Task: estimate the r2SCAN result for neutral antisite Ag on the Cu sublattice (Ag_Cu) (site 6 of 6) in AuAg3Cu8Sn4 (space group Cm, #8) (32-atom simulation cell, with respect to the elemental phases).
Answer: defect formation energy 0.2 eV

Q: What does PBEsol give for neutral antisite Ta on the Si sublattice (Ta_Si) in TaSiC2 (space group P63mc, #186) (32-atom simulation cell, with respect to the elemental phases)?
A: The defect formation energy is 0.3 eV.

Q: What does SevenNet-l3i5 (machine-learned potential) give for a neutral interstitial Li atom (Li_i) in coesite (SiO2) (24-site supercell, μ_O at the O-rich limit)?
A: The defect formation energy is 1.7 eV.

Q: What does r2SCAN+rVV10 give for neutral antisite Mo on the W sublattice (Mo_W) (site 2 of 2) in NbW2MoS8 (space group Pmm2, #25) (24-atom simulation cell, with respect to the elemental phases) (remark: doubtful: it includes the strain energy of another functional's geometry)?
A: The defect formation energy is -0.3 eV.